1. Cs₂AgF₃ [Immm]: DFT (r2SCAN) ΔEf -2.23 eV/atom
2. Na₂ScO₆Br [R3̄]: rVV10 θD^el 611.5 K